Ir2Ni in Immm, #71, (110) slab, 13.0 Å thin film
functional: HSE06
calculated VBM–CBM gap: 0.0 eV

Hf4TiSSe9 in Cm
functional: r2SCAN+D3(BJ)
calculated VBM–CBM gap: 0.4 eV

Fr4RbBr5 in Immm, (010) surface, 14.5 Å film
functional: HSE06
calculated VBM–CBM gap: 4.9 eV

Ag2ZnF5 in Cmcm, #63
functional: LDA
calculated VBM–CBM gap: 0.0 eV

Sc2In3 in P4/m, #83, (110) slab, 10.0 Å thin film
functional: HSE06
calculated VBM–CBM gap: 0.0 eV

ordered ScZr0.5Ti1.5NbC4 in C2/m, #12
functional: PBEsol
calculated VBM–CBM gap: 0.0 eV

TaCo6Si6 in P6/mmm, #191, (10-11) slab, 7.3 Å thin film
functional: HISS
calculated VBM–CBM gap: 0.0 eV

KRuO3 in P21/c, (010) surface, 8.2 Å film
functional: r2SCAN
calculated VBM–CBM gap: 0.9 eV

PtPd2Au in C2/m, #12, (11-20) slab, 6.9 Å thin film
functional: HSE06
calculated VBM–CBM gap: 0.0 eV

Hf2Ni2Ga, (101) film, thickness ≈ 12 Å, indices referred to the ordered cell, Pt substituted for the outermost Ni
functional: HSEsol
calculated VBM–CBM gap: 0.0 eV

Ni5In in Cmmm, #65, (100) slab, 5.5 Å thin film
functional: HSE06
calculated VBM–CBM gap: 0.0 eV

NaGdSe2 in R-3m, #166, (11-20) slab, 8.3 Å thin film
functional: HSEsol
calculated VBM–CBM gap: 2.6 eV

Ir4Co in I4/m, (110) surface, 4.2 Å film
functional: HSE06
calculated VBM–CBM gap: 0.0 eV

IrPd2Zn5 in I4/mmm, #139
functional: HSE06
calculated VBM–CBM gap: 0.0 eV

Fe3Pd4Ni2 in C2/m, #12
functional: OFR2
calculated VBM–CBM gap: 0.0 eV

Ba2Zr3O8 in C2/m, (110) surface, 17.2 Å film
functional: r2SCAN+rVV10
calculated VBM–CBM gap: 4.1 eV